Cs₂O₁₂U₃W (C2/m) by r2SCAN+U -> magnetic moment per atom 0.00 μB/atom
O₁₂PaTl₂W₃ (R3̄m) by r2SCAN meta-GGA -> magnetic moment per atom 0.00 μB/atom